Li2Ga2STe3 [C2] | r2SCAN (remark: without LO-TO splitting) | highest phonon wavenumber at q = 0 (without LO–TO splitting): 356 cm^-1
anticotunnite Li2O | LDA (remark: doubtful: it includes the strain energy of another functional's geometry) | enthalpy of formation: -1.96 eV atom⁻¹; vs measured: Li2O (cubic, Fm-3m): formation enthalpy = -597.9 kJ/mol (298.15 K)
Ta5NbC4 [P4/m], at 3 GPa | r2SCAN | lowest zone-centre optic mode frequency (negative when imaginary): 78.98 cm^-1
In3Al2N5 [R3m] | PBEsol (remark: without LO-TO splitting) | highest phonon wavenumber at q = 0 (without LO–TO splitting): 765 cm^-1
WFe2Ni [P4/mmm, tetragonal], at 5 GPa | SCAN | electronic DOS in a window of about ±0.2 eV centered on the Fermi energy: 0.465 states/eV per atom | average v_F: 3.961 10⁵ m/s | electron spin polarization in an energy window around E_F: -56.01 % | largest single-site spin moment (m_max): 1.605 Bohr magnetons
ScCoC2 [Amm2, orthorhombic], on the lattice of YCoC2 | OFR2 | electronic DOS in a window of about ±0.2 eV centered on the Fermi energy: 0.449 states/eV per atom | average v_F: 2.523 10⁵ m/s
Co3Cd2B2 [Cmmm] | PBEsol | electronic DOS in a window of about ±0.2 eV centered on the Fermi energy: 0.784 states/eV per atom | electron spin polarization in an energy window around E_F: -35.09 % | polycrystalline shear modulus in the Voigt-Reuss-Hill approximation: 69.70 GPa | polycrystalline Young's modulus (Hill): 182.5 GPa | largest single-site spin moment (m_max): 1.310 Bohr magnetons | Poisson's ratio from the Hill-averaged bulk and shear moduli: 0.309
Pt2LiB [P-3m1, trigonal] | LDA | atomic volume: 12.9 Å3/atom
CaPb2Br6 [C2/m, monoclinic] | LDA (remark: doubtful: it includes the strain energy of another functional's geometry) | enthalpy of formation: -1.56 eV atom⁻¹
Nb2VMn3 [P4/mmm, tetragonal], +3% biaxial strain in the (110) plane | WC+SOC | electronic DOS in a window of about ±0.2 eV centered on the Fermi energy: 0.419 states/eV per atom
SeO2 [P4_2/mbc, tetragonal] | HSE06+D3(BJ) | computed electronic band gap: 5.19 eV
MgScAuPt [P4mm], on the lattice of MgScIrPt | LDA | electronic DOS in a window of about ±0.2 eV centered on the Fermi energy: 0.407 states/eV per atom | average v_F: 7.353 10⁵ m/s